PBEsol gives the band of the skeletal bend at CH bonded to two C and Ru (mixed with the bend of CH bonded to two C and Ru; skeletal bend at Ru bonded to five C and two O; the higher in wavenumber of 2 such; one mode per cell) at the reacting site before the step O-Ru(EtCp)* + N2H4 → O-Ru(NHNH2)* + EtCpH (earlier: Ru(EtCp)(dmpd) binds at O-H and loses dmpd as Hdmpd; dmpd = 2,4-dimethylpentadienyl) on hydroxylated α-cristobalite SiO₂(101) (single silanols, 4.9 OH/nm²) (1.6 nm² supercell) (remark: not checked against measurements; another conformer than in r2SCAN+rVV10; rough, from few k-points) an IR intensity per cell summed over both in-plane directions of 0.0 km/mol.